DFT results

When ordered Cs2NaSb0.5P0.5 (P-6m2) is calculated with r2SCAN, the volume is 42.2 Å^3/atom.